Computed values

Within DFT (r2SCAN), monoclinic AlAu6Zr2 (space group C2/m) is found to have a second-order elastic constant C11 of 257 GPa, a second-order elastic constant C12 of 94.7 GPa, a second-order elastic constant C13 of 129 GPa, a second-order elastic constant C22 of 230 GPa, a second-order elastic constant C23 of 92.8 GPa and a second-order elastic constant C33 of 260 GPa. Within DFT (r2SCAN), MnCr2Se4 (space group Fd-3m) is found to have a second-order elastic constant C11 of 103 GPa, a second-order elastic constant C12 of 60.9 GPa and a second-order elastic constant C44 of 36.4 GPa.